With r²SCAN+U+rVV10, we obtain for Cs2MnI5 in P4/mmm a states at the Fermi level per eV per atom of its element (Mn 3d) of 0.19 and a states at the Fermi level per eV per atom of its element (I 5p) of 0.49.
Calculations on CaPd2Al5 in Immm with DFT (r2SCAN) yield a states at the Fermi level per eV per atom of its element (Ca 3d) of 0.26, a states at the Fermi level per eV per atom of its element (Pd 4d) of 0.14 and a states at the Fermi level per eV per atom of its element (Al 3p) of 0.28.
With DFT (r2SCAN), we obtain for Zr4FeAu in P4/mcc a states at the Fermi level per eV per atom of its element (Zr 4d) of 0.68, a states at the Fermi level per eV per atom of its element (Fe 3d) of 0.41 and a states at the Fermi level per eV per atom of its element (Au 5d) of 0.069.
Calculations on Ca4Mg3 in P6/mmm with DFT (r2SCAN) yield a states at the Fermi level per eV per atom of its element (Ca 3d) of 0.77.
Calculations on Ca5Rh2Zn5 in C2/m with DFT (r2SCAN) yield a states at the Fermi level per eV per atom of its element (Ca 3d) of 0.45, a states at the Fermi level per eV per atom of its element (Rh 4d) of 0.37 and a states at the Fermi level per eV per atom of its element (Zn 3d) of 0.007.
With r²SCAN+U, we obtain for SrFeO3 in C2/m a states at the Fermi level per eV per atom of its element (Sr 4d) of 0.005, a states at the Fermi level per eV per atom of its element (Fe 3d) of 0.072 and a states at the Fermi level per eV per atom of its element (O 2p) of 0.078.
Calculations on MoCo5Ga4 in P4/mmm with DFT (r2SCAN) yield a states at the Fermi level per eV per atom of its element (Mo 4d) of 0.60, a states at the Fermi level per eV per atom of its element (Co 3d) of 0.31, a states at the Fermi level per eV per atom of its element (Ga 4s) of 0.009 and a states at the Fermi level per eV per atom of its element (Ga 4p) of 0.082.
With DFT (r2SCAN), we obtain for Ca8PdAg2 in C2/m a states at the Fermi level per eV per atom of its element (Ca 3d) of 0.72, a states at the Fermi level per eV per atom of its element (Pd 4d) of 0.094 and a states at the Fermi level per eV per atom of its element (Ag 4d) of 0.034.